First-principles data

## ScTiP2 (R-3m)
PBEsol results
minimum optical phonon frequency ω_min at the Γ point (imaginary modes negative): 206.2 cm-1

## PbMoO₄ (lead(II) molybdate) (I4₁/amd, tetragonal), cell parameters taken from BaMoO₄
r2SCAN results
effective mass of electrons: 0.95 mₑ

## C₂₄H₁₆ (P2₁, monoclinic), at a pressure of 2 GPa
HISS results
effective mass of electrons: 2.09 mₑ

## Pb₄Zn₄S₇Se (P3m1, trigonal)
HSE06 results
remark: doubtful: the gap is so narrow that the bands may be crossed or inverted
computed minimum direct energy gap: 1.031 eV

## Mg2GdAg (I4/mmm)
TASK results
net magnetization: 0.00 μ_B/atom

## Ba₅Si (P4/mmm, tetragonal)
TPSS results
computed bandgap: 0.00 eV

## Mg₈SnSi₃O₁₆ (Pm, monoclinic)
r2SCAN results
harmonic average of the effective mass of holes over crystal directions: 2.194 mₑ
50th-percentile optical transition energy: 12.38 eV

## NiRu6Al (P4/mmm)
LDA results
D(E) averaged from about 0.2 eV below to about 0.2 eV above EF: 1.267 states/eV per atom